First-principles data

| compound | symmetry | case | functional | remark | result |
|---|---|---|---|---|---|
| an isolated pair of neutral S and Ti atoms | - | lowest electronic state found, head-on collision, by centre-of-mass energy | scalar-relativistic LDA | not checked against measurements | distance of closest approach (at 1000 eV) 0.4554 Å; distance of closest approach (at 3000 eV) 0.298 Å |
| cubic InP | F4̄3m, cubic | Vac_{In}-Vac_{P}, lowest-energy structure taken separately for each charge | HSE06 hybrid DFT | - | change in formation energy at a hydrostatic volume change of -1.5% (charge 0) -22 meV; change in formation energy at a hydrostatic volume change of +1.5% (charge 0) -4 meV; change in formation energy at -2% biaxial strain in the (001) plane in the most favourable orientation (charge 0) -80 meV; change in formation energy at +2% biaxial strain in the (001) plane in the most favourable orientation (charge 0) -52 meV; change in formation energy at -1% strain under uniaxial stress along [110] in the most favourable orientation (charge 0) -20 meV; change in formation energy at +1% strain under uniaxial stress along [110] in the most favourable orientation (charge 0) -16 meV |
| cubic diamond (C) | - | point defect Vac_{C}, lowest-energy structure taken separately for each charge | HSE06 hybrid DFT | the spin is unsure | lowest principal value of the elastic dipole (positive if it expands the crystal) (charge 0) -3.6 eV; middle principal value of the elastic dipole (positive if it expands the crystal) (charge 0) 5.3 eV; highest principal value of the elastic dipole (positive if it expands the crystal) (charge 0) 5.3 eV |
| zinc-blende-type AlN alloyed with Ca and Ti at cation fractions of 16.7% and 16.7%, respectively | - | zero pressure, one Al₃₂Ca₈Ti₈N₄₈ SQS | r2SCAN+rVV10 | - | volume per cation site 23.40 Å³ |
| aqueous cleavage of the Sn-O bond of Sn(CH3)(OH)2-OSn(OH)2CH3 (a cluster model of a tin-oxo resist) by OH⁻ | - | 3 more waters included explicitly, 1 mol dm⁻³ etchant, proceeds by hydrolysis | ωB97M-V/C-PCM//B3LYP-D4 | this method missed its lab check; rough, as its top isn't a saddle; the metal has fewer neighbors than in many solids, so may react far more easily than its film; the metal may hold too few waters; ωB97M-V's barriers on metals are below measured ones; forms with a further bridge, which can be much lower, were left out | Gibbs energy barrier at 25 °C (largest rise from the reactants or any minimum reached first) 39.2 kJ/mol; log10 of the Eyring rate per bond in s⁻¹ (25 °C, 1 mol/L of etchant) 5.9 |
| gas-phase dissociative ionization e⁻ + MeNHNH2 → CH3NHNH + H⁺ + 2 e⁻ | - | parent molecule: methylhydrazine | r2SCAN-D4//ωB97X-D3(BJ) | - | thermochemical threshold energy at 0 K 16.79 eV |
| dication [In(NH₃)(OH)(H₂O)₄]²⁺ in water | - | S = 0 state in an octahedral environment | ωB97M-V/SMD//B3LYP-D4 with no outer waters | - | intrinsic atomic orbital charge on In 1.67 e; intrinsic atomic orbital charge on the ammonia ligand 0.25 e; intrinsic atomic orbital charge on the hydroxide ligand -0.61 e; mean intrinsic atomic orbital charge per water ligand 0.17 e; intrinsic atomic orbital charge on the most positive H 0.442 e |
| reaction Ti(CH3)Cp2* → TiCp2* + CH3* on Al-terminated Al3Ti(110) | - | - | RPBE//rev-vdW-DF2 | this method puts whole depositions too far uphill; a bond is so stretched that an adsorbate may be little more than its pieces | reaction energy (each species adsorbed separately) 0.15 eV |
| aqueous [Zr(CO3)(OH)2(H2O)3] | - | pentagonal bipyramidal, singlet, ligand bound by 2 O; ligand, in any protonation state: carbonate | ωB97M-V/SMD//B3LYP-D4 with no outer waters | - | Wiberg bond order from Zr to the ligand's O 0.48; lowest Wiberg bond order from Zr to hydroxide 0.82; highest Wiberg bond order from Zr to hydroxide 0.90; lowest Wiberg bond order from Zr to water 0.28; highest Wiberg bond order from Zr to water 0.31 |
| a-InGaZnO (In:Ga:Zn = 1:3:6) | - | O atom (bonded to 1 Ga and 2 Zn; 3.05 Å from the defect) at an O vacancy (charge +2; the missing O was bonded to 1 Ga and 3 Zn; nearest metals Zn at 1.9 Å, Zn at 2.4 Å, Ga at 2.8 Å, Zn at 3.0 Å and Zn at 3.1 Å) | LAK on r2SCAN geometries | such values missed their lab check; a learned potential made the glass | quadrupole coupling C_Q of ¹⁷O 5.75 MHz |
| interstitial molecular O₂ in amorphous In-Ga-Zn-O with In:Ga:Zn of 5:1:6 | - | cavity-adjacent site, triplet η¹-O₂ on Zn when q = 0, r(Zn–O) = 2.27 Å, terminal O not metal-coordinated | HSE06 hybrid DFT | a learned potential made the glass; not checked against measurements, and a related check on crystals missed; one site in one model | effective correlation energy U 0.30 eV |
| SnCl4 adsorbed on bare Ge(100), with buckled dimers (p(2×2)) | - | coverage 0.78 per nm², reacted: split into SnCl3 (on Ge) and Cl (on Ge), 1 Sn-Cl bond opened | HSE06-D3//r2SCAN+rVV10 | the same calculation in r2SCAN+rVV10 missed its lab check; other products may be lower | reactive adsorption energy from the gas (negative if exothermic) -3.21 eV |
| phosphorus-doped oxide (PSG) with 1 P per 8 Si (Si₃₂P₄O₇₄ cell) | - | reaction P-O + H2O → P-OH + H-O of one molecule with one P-O bond, one representative 1.54 Å P–O bond in a 157° P–O–Si linkage, with 4 O ligands on the attacked P and 1 P and 1 Si on the leaving O | rev-vdW-DF2 on r2SCAN+rVV10 geometries | not checked against measurements; the glass is a bond-switching model; other bonds change too | energy of the molecule beside the bond before it reacts (relative to the free gas and the empty glass) 0.35 eV |
| amorphous gallium-zinc oxide (2:1 Ga:Zn) | - | O atom (bonded to 2 Ga and 1 Zn at 1.83 to 1.96 Å), quenched sample no. 1, free of defects | LAK on r2SCAN geometries | such values missed their lab check; a learned potential made the glass | quadrupole coupling C_Q of ¹⁷O 6.08 MHz |
| the gas-phase reaction GeMe3I → GeMe2I + Me | - | - | a collision-limit estimate on CCSD(T)//PBE0-D3(BJ) | not checked against measurements | log10 of an upper bound on the high-pressure rate constant in s⁻¹ (200 °C) -17.6; log10 of an upper bound on the high-pressure rate constant in s⁻¹ (300 °C) -11.2; log10 of an upper bound on the high-pressure rate constant in s⁻¹ (400 °C) -6.8 |
| amorphous In-Ga-Zn oxide (In:Ga:Zn = 1:4:1) | - | O atom (bonded to 1 In and 3 Ga; to 1 In and 2 Ga without the defect; 2.70 Å from the defect) at an O vacancy (charge +2; the missing O was bonded to 1 In and 2 Ga; nearest metals Ga at 2.1 Å, Ga at 2.3 Å, Ga at 2.5 Å, In at 2.9 Å and Ga at 2.9 Å) | LAK on r2SCAN geometries | such values missed their lab check; a learned potential made the glass | quadrupole coupling C_Q of ¹⁷O 4.25 MHz |